According to SevenNet-l3i5 (machine-learned potential), CaRhN (P42/mmc) has a ΔE_f of -0.6 eV atom⁻¹.